Computed values

Q: What does AM05 give for Al4As3Bi (Amm2) (using the Ga4As3Bi cell parameters)?
A: The theoretical smallest valence-to-conduction band gap at the same k-point is 0.146 eV.

Task: estimate the HSE06 result for HfIrGe2 (P4/nmm) (remark: without LO-TO splitting).
Answer: highest-frequency Γ mode without LO–TO splitting 245 cm⁻¹